First-principles data

At the r2SCAN meta-GGA level, the (10-11) surface of Sc2S3 (space group R-3) (ending in half a plane of Sc over S and S) shows a surface energy of 0.85 J/m².

According to r²SCAN+rVV10, a neutral Te vacancy in Hf2Te3 (space group R-3) (Te-rich) has a unrelaxed formation energy of 4.22 eV.

According to DD-RSH-CAM, a Cl substitutional on Se (ClSe) in RbAgSe4 (rubidium silver selenide) (space group P212121) (Wyckoff position 4a (0.19, 0.86, 0.1)) has a transition level above valence band (+1/0) of 0.65 eV, a transition level below conduction band (+1/0) of 1.65 eV, a transition level above valence band (0/-1) of 1.10 eV and a transition level below conduction band (0/-1) of 1.20 eV.

At the r²SCAN with HSE06 band edges level, a Si-on-Zn antisite (SiZn) in Zn2Si2SbAs3 (space group C2) (remark: further charges may be stable) shows a transition level above valence band (+2/+1) of 0.76 eV, a transition level below conduction band (+2/+1) of 0.62 eV, a transition level above valence band (+1/0) of 0.98 eV and a transition level below conduction band (+1/0) of 0.40 eV.

At the r2SCAN meta-GGA level, the (111) face of Y-Ag-In compound YAg2In (space group Fm-3m) (top layer Y, then Ag) shows a work function of 2.75 eV.

According to HSE06 hybrid DFT, the (10-11) face of Cs3(B12H12)Cl (space group R-3m) (top layer half a layer of Cs2Cl, then H, from the bulk band edges) has an ionization potential of 6.40 eV.

At the r²SCAN with HSE06 band edges level, Sn on Zn's site in Zn2SnSiN4 (space group Pmn21) (in equilibrium with the phases into which the crystal would decompose) (remark: further charges may be stable) shows a formation energy with Fermi level at valence band top (charge +2) of -1.57 eV.

According to HSE06 hybrid DFT, the (10-1) face of C3H6N7NaO2 (space group C2/c) (top layer half a layer of Na, then N, from the bulk band edges) has an electron affinity of 1.49 eV.

According to r²SCAN+rVV10 with HSE06 band edges, a vacancy on the P sublattice (VP) in Ba5P2O2 (space group Ima2) (remark: further charges may be stable) has an emission width at 300 K (hole capture at charge +1) of 0.33 eV.

At the r²SCAN with HSE06 band edges level, a S substitutional on F (SF) in rhombohedral samarium oxide fluoride (at the chemical potential limit most favorable to the defect) (remark: further charges may be stable) shows a formation energy with Fermi level in mid gap of 2.55 eV.

According to r²SCAN+U, the (001) face of Mn2As2O7 (manganese(II) pyroarsenate) (space group C2/m) (top layer half a layer of Mn, then 2 O) has a tensile surface stress averaged over directions of -0.7 N/m.

According to HSE06 hybrid DFT, a Sb substitutional on Ge complexed with a vacancy on the Ge sublattice (SbGe–VGe) in rutile germanium oxide (space group P42/mnm) (remark: the host may rearrange around Sb_Ge–v_Ge(0)) has a metastable transition level above valence band (0/-1) of 1.58 eV and a metastable transition level below conduction band (0/-1) of 2.16 eV.

At the r2SCAN meta-GGA level, CaVO3 (calcium vanadium oxide) (space group C2/m) shows a volume of 10.7 Å³ per atom.

At the r2SCAN meta-GGA level, the (10-10) surface of YSi2 (space group P6/mmm) (ending in Si over Y) shows a work function of 4.56 eV. Experimentally, YSi2 (phase not stated) has a work function of 3.48 eV (thermionic emission).

At the r2SCAN meta-GGA level, the (010) surface of SrNiIn4 (space group Cmcm) (ending in half a plane of In over In) shows a tensile surface stress averaged over directions of 0.3 N/m.

According to r2SCAN meta-GGA, the (110) face of Rb3YF6 (rubidium yttrium fluoride) (space group Fm-3m) (top layer 2 F, then Rb3YF2, from the bulk band edges) has an electron affinity of 1.14 eV.

At the r²SCAN with HSE06 band edges level, a Mg substitutional on In (Mg_In) in InVO4 (indium orthovanadate) (space group Cmcm) shows a transition level above valence band (0/-1) of 0.91 eV and a transition level below conduction band (0/-1) of 3.80 eV.

At the r2SCAN meta-GGA level, paired Ag-on-Rh and Rh-on-Ag antisites in Ag2RhF6 (silver rhodium fluoride) (space group P42/mnm) (charge: 0) shows an energy to exchange two nearby atoms of 1.06 eV.

According to r2SCAN meta-GGA, the (101) surface of Ho6Co2Al (space group Immm) (ending in half a plane of Al over Co) has a surface energy of 1.23 J/m².

At the HSE06 hybrid DFT level, a La substitutional on Ca complexed with the F self-interstitial (La_Ca–F_i) in fluorite calcium difluoride (remark: the host may rearrange around La_Ca–F_i(-2); shallow levels aren't counted) shows a lowest stable charge of -2 e.

According to r2SCAN meta-GGA, the (0001) face of Fe5Si3 (iron silicide) (space group P63/mcm) (top layer half a layer of Fe, then Fe3Si3) has a surface energy of 1.84 J/m².

At the r2SCAN meta-GGA level, In at infinite dilution in C49 hafnium digermanide (remark: it replaces Ge) shows a heat of solution at saturation of 0.33 eV and a change of volume of 5.1 Å³ per solute atom.

At the r2SCAN meta-GGA level, the (010) face of ZrNbO4 (zirconium niobium oxide) (space group C2/m) (top layer ZrNbO4, then ZrNbO4) shows a filled surface states above valence top of 0.32 eV and a tensile surface stress averaged over directions of 2.7 N/m.

At the r2SCAN meta-GGA level, the (111) surface of MnSc2S4 (space group Fd-3m) (ending in half a plane of Sc over Mn and 3 S) shows a moment within spheres of topmost atoms (Mn) of 4.08 μB.